DFT results

PBEsol (partly with r2SCAN force constants) + T-matrix and Boltzmann transport run on 3C-SiC (F-43m), interstitial Ni, neutral, 1e20 defects/cm³ (remark: the same calculation in r2SCAN missed its lab check) finished: mean phonon-defect scattering rate (2 THz) = 0.58 ns⁻¹, mean phonon-defect scattering rate (3 THz) = 5.3 ns⁻¹, mean phonon-defect scattering rate (4 THz) = 58 ns⁻¹, mean phonon-defect scattering rate (6 THz) = 130 ns⁻¹, mean phonon-defect scattering rate (8 THz) = 73 ns⁻¹, mean phonon-defect scattering rate (12 THz) = 38 ns⁻¹